Simulation summary

compound, case, method, remark, IR intensity per cell summed over both in-plane directions [km/mol]
(101) surface of α-cristobalite SiO2 with 4.9 Q³ silanols/nm², "band of the O-H stretch of OH bonded to Si (the higher in wavenumber of 2 such; one mode per cell) at the reacting site after the step O-SiMe3* + Al2Me6 → O-Al2Me5* + SiMe4 (earlier: SiMe3(NMe2) binds at O-H and loses NMe2 as HNMe2), lateral cell size 1.6 nm²", DFT (PBEsol), "not checked against measurements; the product may have lower forms; rough, from few k-points", 13